Calculated properties

YGaSe3 (P3m1) by mBEEF -> mean electron mass 0.17 electron masses
Cs2Ag2HfSe4 (C222) by r²SCAN -> mean electron mass 0.35 electron masses
LaYTe2F2 (P2/m) by r²SCAN -> mean electron mass 0.45 electron masses
ScSbO4 (P21/c) by GGA-PBEsol -> mean electron mass 0.46 electron masses
rubidium aluminate (I-42d) by r²SCAN -> mean electron mass 0.39 electron masses
ZnNiO2 (Pmmm) by N12 -> mean electron mass 1.13 electron masses
Cd2Pb2SSe2Te (Amm2) by TM -> mean electron mass 0.58 electron masses
CsAg2YCl6 (R-3) by HSE -> mean electron mass 0.49 electron masses
NaLiSn2F6 (R3) by MS0 -> mean electron mass 0.64 electron masses
SrRuZnH6 (R3m) by r2SCAN+D3(BJ)+SOC (remark: doubtful) -> mean electron mass 0.85 electron masses
BaSrGa4O8 (P-31m) by r²SCAN -> mean electron mass 0.36 electron masses
barium gallate (Fd-3m) by LMBJ -> mean electron mass 0.41 electron masses
ZnCN2 (R-3m) by GGA-PBEsol -> mean electron mass 0.69 electron masses
Ba4Zr3O10 (I4/mmm) by r2SCAN+rVV10 -> mean electron mass 0.54 electron masses
Sc2BiAsO6 (R3m) by HSE -> mean electron mass 0.65 electron masses
In4SiGe3O14 (R-3m) by GGA-PBEsol -> mean electron mass 0.21 electron masses
Ba2CaZnC4O12 (Pm) by GGA-PBEsol -> mean electron mass 1.00 electron masses
Sr4PbTe5 (I4/m) by GGA-PBEsol -> mean electron mass 0.20 electron masses
TiSi4C5 (I-4m2) by r²SCAN (remark: doubtful) -> mean electron mass 1.67 electron masses
ScBrI2 (C2/m) by DFT-LDA -> mean electron mass 0.78 electron masses
Ra2ZrSnO6 (Fm-3m) by r²SCAN -> mean electron mass 0.45 electron masses
LuTaN2O (Fmm2) by GGA-PBEsol -> mean electron mass 0.47 electron masses
HgZn2SSe2 (Imm2) by GGA-PBEsol -> mean electron mass 0.05 electron masses
K2SF4Cl2 (I4/m) by mBEEF (remark: doubtful) -> mean electron mass 1.31 electron masses
CdSnCl6 (R-3) by TM -> mean electron mass 0.47 electron masses
Sc4GaAlN6 (Amm2) by r²SCAN -> mean electron mass 0.34 electron masses
ZnGa6SiN8 (P-42m) by r2SCAN+D3(BJ)-ATM -> mean electron mass 0.20 electron masses
CsMgBeF5 (P1) by GGA-PBEsol -> mean electron mass 0.59 electron masses
CsAlSe2 (C2/c) by optB88-vdW -> mean electron mass 0.27 electron masses
aluminium vanadate (P2/c) by TASK -> mean electron mass 2.39 electron masses
ScGaSb2S6 (Pm) by GGA-PBEsol (remark: doubtful) -> mean electron mass 0.48 electron masses
Ba4H4At3Cl (I4mm) by r²SCAN -> mean electron mass 0.56 electron masses